Simulation summary

hybrid DFT (HSE06) gives Ta2TiCr3P3 in Amm2 (remark: doubtful: it includes the strain energy of another functional's geometry) a mixing enthalpy with respect to P-62m TaCrP and P-62m TiCrP of -38.55 meV atom⁻¹.